Computed values

r2SCAN gives Cu2 Si1 Te4 Zn1 (Pmm2, orthorhombic) (temperature: 600, doping: 20) an n-type conductivity mass at 600 K and a doping level of 10²⁰ cm⁻³ of 0.38 m₀, a N_v*K* for electrons (n = 10²⁰ cm⁻³, T = 600 K) of 3.0, a conductivity effective mass at a hole concentration of 10²⁰ cm⁻³ and 600 K of 0.54 m₀, a Fermi surface complexity factor at 600 K for a hole concentration of 10²⁰ cm⁻³ of 4.0 and a two-signed Seebeck coefficient at 600 K of 33 μV/K.